Calculated properties

gaseous GaMe(NEt2)⁻, anion of: (diethylamido)(methyl)gallium
functional: ωB97M-V//ωB97X-D3(BJ)
lowest-energy spin multiplicity: 1

α-cristobalite SiO2(101) with 4.9 single silanols per nm², reaction O-AlMe2* + N2H4 → O-AlMe(NHNH2)* + CH4 (co-reactant's ligand exchange; following O-H* + AlMe3 → O-AlMe2* + CH4; the grafted Al is bonded to one O and one OH of the surface), 1.63 nm² cell
functional: RPBE//r2SCAN+rVV10
remark: not checked against measurements
adsorption energy of the reactant before it reacts (negative values mean binding): -0.79 eV
reaction energy from separated reactants to separated products, best site found: -1.05 eV
reaction energy excluding product desorption (separated reactants to adsorbed products): -0.27 eV

formation of the VOF<sub>2</sub>⁺/F⁻ ion pair in electron collisions with free VOF<sub>3</sub> molecules
functional: PBE0-D3(BJ)//ωB97X-D3(BJ)
remark: not checked against measurements
thermochemical threshold at 0 K: 11.99 eV

Ti(NH<sub>2</sub>)Br<sub>3</sub>(ads) on TiN(100) with N/Ti termination
functional: r2SCAN+rVV10//rev-vdW-DF2
remark: the same calculation in rev-vdW-DF2 missed its lab check
formation energy ΔE<sub>f</sub> with respect to solid titanium and gaseous HBr, NH<sub>3</sub> and H<sub>2</sub>: -8.83 eV

magnesium monoxide, Pt dopant on a Mg site, [defect] = 1×10²⁰ cm⁻³, q = +2, ignoring scattering from mobile carriers
functional: r2SCAN + T-matrix and Boltzmann transport
remark: this method missed its lab check on dopants that give free carriers
κ<sub>L</sub> (300 K, defect mass perturbation only): 41.6 W/(m K)

a Si dangling bond (backed by three O) near the interface of SiO2 on Si0.75Ge0.25(001) strained to Si, 3.6 Å into the amorphous SiO2 from interface 2, total charge 0, reaction: Si-H + H2O → Si-OH + H2
functional: HSE06 hybrid DFT
remark: one path at one site in one model; an end point may not be fully relaxed; the path dips below its start; not checked against measurements
forward energy barrier: 1.55 eV

an O vacancy near the interface of SiO2 on the polar faces of 4H-SiC, 0.9 Å into the amorphous SiO2 from interface 1, the Si face, (0001), of 4H-SiC against SiO2, total charge +1, reaction: Si-H-Si → Si-Si + H on a nearby anion
functional: r2SCAN + harmonic transition-state theory
remark: one path at one site in one model; only H's modes are counted; no tunnelling; not checked against measurements
hydrogen-to-deuterium isotope effect on the forward reaction rate at 125 °C: 2.0
hydrogen-to-deuterium isotope effect on the forward reaction rate at 400 °C: 1.6

the gas-phase dissociative ionization e⁻ + AlMe(SiH3) → AlMe + SiH3⁺ + 2 e⁻
functional: ωB97M-V//ωB97X-D3(BJ)
remark: not checked against measurements
thermochemical threshold at 0 K: 9.29 eV

clean, stepped (001) surface of silicon (2×1, SB steps, rebonded edge), reaction SiH3CH3(g) → SiH2CH3* + H* (dissociative adsorption) at the two atoms of the upper terrace's last dimer (bare Si and bare Si), A = 4.73 nm² per surface cell
functional: r2SCAN+rVV10
remark: the steps were kept buckled, though a level form with spins is lower in some methods
product-state bond length of the newly formed Si–Si bond: 2.34 Å
length of the newly formed H-Si bond in the product: 1.49 Å

subsurface interstitial C under the Al/Rh-terminated RhAl(110) surface, 1.3 C atoms/nm², most stable site 2.15 to 4.3 Å deep
functional: rev-vdW-DF2
height h of C above the top atoms of the bare surface: -3.18 Å
distance from the carbon atom to its nearest aluminum neighbor: 1.89 Å
distance from the carbon atom to its nearest rhodium neighbor: 2.09 Å
AIM atomic charge q_C: -1.53 e

Ca<sub>4</sub>In<sub>2</sub>N (I4<sub>1</sub>/amd, no. 141), r²SCAN geometry
functional: LAK
Sharvin conductance per unit area through the (001) plane: 0.0500 ×10¹⁵ S/m²
Sharvin conductance per unit area through the (100) plane: 0.234 ×10¹⁵ S/m²
Sharvin conductance per unit area through the (110) plane: 0.252 ×10¹⁵ S/m²
Sharvin conductance per unit area through the (101) plane: 0.233 ×10¹⁵ S/m²
Sharvin conductance per unit area through the (111) plane: 0.252 ×10¹⁵ S/m²

wurtzite Al<sub>0.67</sub>Sc<sub>0.33</sub>N alloyed with La at 16.7% of the cation sites, (0001) film, in-plane biaxial strain -3%, a single quasi-random Al<sub>24</sub>Sc<sub>16</sub>La<sub>8</sub>N<sub>48</sub> configuration
functional: DFT-LDA
remark: not checked against measurements
static dielectric tensor component ε<sub>11</sub> = ε<sub>22</sub> at constant strain (3 ∥ c): 14.48
ε<sub>∥</sub>(0) for E ∥ c at fixed strain: 16.58

gaseous RuF2(CO)2, name: dicarbonyldifluororuthenium
functional: ωB97M-V//ωB97X-D3(BJ)
weight of Ru-centered 4d orbitals in the relaxed anion's excess-electron orbital: 69 %
weight of F-centered 2p orbitals in the relaxed anion's excess-electron orbital: 17 %
weight of O-centered 2p orbitals in the relaxed anion's excess-electron orbital: 7 %
weight of C-centered 2p orbitals in the relaxed anion's excess-electron orbital: 6 %
rms radius of the anion orbital holding the extra electron after geometry relaxation: 1.5 Å

dimolybdenum nitride (I4<sub>1</sub>/amd, no. 141), isolated 0.75 nm thick (101) slab, conduction along [1-1-1] at 300 K, slab of 12 atomic layers cleaved to leave Mo 0.94 Å above the underlying Mo/N plane on each face
functional: PBEsol on rescaled r2SCAN geometries
remark: not checked against measurements
ballistic conductance divided by width (G<sub>b</sub>/W): 5.45 G₀/nm
specific ballistic conductance G<sub>b</sub>/A: 0.567 ×10¹⁵ S/m²
ballistic conductance per unit area normalised by its bulk value: 0.615
electrical conductivity normalized to the bulk value for the same constant relaxation time: 0.363

a free-standing (011) film of 8 cation layers cut from monoclinic (P21/c) ZrO2, at -3% biaxial strain, bare
functional: one-shot HSE06 on r2SCAN+rVV10 orbitals and geometries
remark: not checked against measurements
E<sub>surf</sub> (mean of both faces, relative to the equally strained crystal): 1.45 J/m²
energy difference ΔE relative to the undeformed monoclinic (P21/c) bulk crystal: 472.9 meV per cation
excess energy of the equally strained parent bulk over the zero-strain bulk monoclinic polymorph (P21/c): 69.5 meV per cation

atomic O adsorbed on Mo(110) precovered with 1.7 PhEt per nm², 1.75 nm² cell, PhEt: ethylbenzene
functional: r2SCAN+rVV10//rev-vdW-DF2
remark: the same calculation in rev-vdW-DF2 missed its lab check on clean surfaces; the search may have missed a lower arrangement of the layer
E<sub>form</sub> using H<sub>2</sub>O gas and H<sub>2</sub> gas as references: -1.98 eV